Simulation summary

[r2SCAN meta-GGA] Li₃PrBi₂ intermetallic [P-3m1, trigonal]: interband absorption edge = 0.86 eV, solar energy absorption of an opaque layer = 56 %, T_lum (film thickness 10 nm) = 33 %, hyperbolic spectral bandwidth Δ(ħω) = 0.00 eV, ⟨ε_2^inter⟩ (800–2500 nm) = 6.7
[r2SCAN+U] bismuth cobalt oxide (Bi₂Co₂O₇) [Fd-3m, cubic]: interband absorption edge = 0.93 eV, solar energy absorption of an opaque layer = 63 %, T_lum (film thickness 10 nm) = 61 %, ⟨ε_2^inter⟩ (800–2500 nm) = 7.6
[r2SCAN meta-GGA] BiMg2IrO8 [Cmmm]: interband absorption edge = 0.45 eV, solar energy absorption of an opaque layer = 67 %, T_lum (film thickness 10 nm) = 47 %, hyperbolic spectral bandwidth Δ(ħω) = 0.00 eV, ⟨ε_2^inter⟩ (800–2500 nm) = 6.0
[r2SCAN+rVV10] indium tin selenide (In₂SnSe₄) [C2/m, monoclinic]: interband absorption edge = 0.79 eV, solar energy absorption of an opaque layer = 64 %, T_lum (film thickness 10 nm) = 42 %, hyperbolic spectral bandwidth Δ(ħω) = 0.00 eV, ⟨ε_2^inter⟩ (800–2500 nm) = 4.8
[r2SCAN meta-GGA] barium calcium magnesium germanide (BaCaMg₂Ge₂) [P-3m1, trigonal]: interband absorption edge = 0.42 eV, solar energy absorption of an opaque layer = 55 %, T_lum (film thickness 10 nm) = 25 %, hyperbolic spectral bandwidth Δ(ħω) = 0.00 eV, ⟨ε_2^inter⟩ (800–2500 nm) = 5.8
[r2SCAN+rVV10] sodium hafnium tin selenide (Na₂HfSnSe₄) [P2/m, monoclinic]: interband absorption edge = 1.30 eV, solar energy absorption of an opaque layer = 68 %, T_lum (film thickness 10 nm) = 47 %, hyperbolic spectral bandwidth Δ(ħω) = 0.00 eV, ⟨ε_2^inter⟩ (800–2500 nm) = 0.56
[r2SCAN meta-GGA] CoSbSe [Pmn2₁, orthorhombic]: interband absorption edge = 0.70 eV, solar energy absorption of an opaque layer = 52 %, T_lum (film thickness 10 nm) = 20 %, hyperbolic spectral bandwidth Δ(ħω) = 0.00 eV, ⟨ε_2^inter⟩ (800–2500 nm) = 5.7
[r2SCAN+rVV10] Y₄Te₅Se [C2/m, monoclinic]: interband absorption edge = 1.81 eV, solar energy absorption of an opaque layer = 68 %, T_lum (film thickness 10 nm) = 38 %, hyperbolic spectral bandwidth Δ(ħω) = 0.00 eV, ⟨ε_2^inter⟩ (800–2500 nm) = 0.11
[r2SCAN+rVV10] Sn₃As₂Te₆ [P-3, trigonal]: interband absorption edge = 0.36 eV, solar energy absorption of an opaque layer = 50 %, T_lum (film thickness 10 nm) = 19 %, hyperbolic spectral bandwidth Δ(ħω) = 0.00 eV, ⟨ε_2^inter⟩ (800–2500 nm) = 13
[r2SCAN meta-GGA] silver cobalt selenide (AgCoSe₂) [C2/m, monoclinic]: interband absorption edge = 0.83 eV, solar energy absorption of an opaque layer = 58 %, T_lum (film thickness 10 nm) = 27 %, hyperbolic spectral bandwidth Δ(ħω) = 0.00 eV, ⟨ε_2^inter⟩ (800–2500 nm) = 5.2
[r2SCAN meta-GGA] HgCd4O5 [I4/m]: interband absorption edge = 0.48 eV, solar energy absorption of an opaque layer = 79 %, T_lum (film thickness 10 nm) = 67 %, hyperbolic spectral bandwidth Δ(ħω) = 0.00 eV, ⟨ε_2^inter⟩ (800–2500 nm) = 0.23
[r2SCAN meta-GGA] PtCuPSe₂ [Cmc2₁, orthorhombic]: interband absorption edge = 0.38 eV, solar energy absorption of an opaque layer = 55 %, T_lum (film thickness 10 nm) = 24 %, hyperbolic spectral bandwidth Δ(ħω) = 0.00 eV, ⟨ε_2^inter⟩ (800–2500 nm) = 12
[r2SCAN+rVV10] ZrTeS [C2/m]: interband absorption edge = 0.64 eV, solar energy absorption of an opaque layer = 60 %, T_lum (film thickness 10 nm) = 41 %, hyperbolic spectral bandwidth Δ(ħω) = 0.00 eV, ⟨ε_2^inter⟩ (800–2500 nm) = 6.3
[r2SCAN meta-GGA] yttrium tantalum nitride (YTaN₂) [P6₃/mmc, hexagonal]: interband absorption edge = 0.80 eV, solar energy absorption of an opaque layer = 53 %, T_lum (film thickness 10 nm) = 23 %, hyperbolic spectral bandwidth Δ(ħω) = 0.00 eV, ⟨ε_2^inter⟩ (800–2500 nm) = 5.3
[r2SCAN meta-GGA] lanthanum beryllium hydride (LaBeH₅) [Imm2, orthorhombic]: interband absorption edge = 1.42 eV, solar energy absorption of an opaque layer = 78 %, T_lum (film thickness 10 nm) = 73 %, hyperbolic spectral bandwidth Δ(ħω) = 0.00 eV, ⟨ε_2^inter⟩ (800–2500 nm) = 0.50
[r2SCAN+U] copper magnesium oxide (CuMg₄O₅) [I4/mmm, tetragonal]: interband absorption edge = 1.50 eV, solar energy absorption of an opaque layer = 89 %, T_lum (film thickness 10 nm) = 92 %, hyperbolic spectral bandwidth Δ(ħω) = 0.38 eV, ⟨ε_2^inter⟩ (800–2500 nm) = 0.64